Calculated properties

At the r2SCAN+D4 level, a freestanding sheet of triclinic LiCN4H2O in P-1 (2-layer slab) shows a calculated energy gap of 4.6 eV.